{"formula": "InAuAgSn", "sg": "P3m1", "xc": "DFT (PBEsol)", "calculated energy band gap [eV]": 0.0}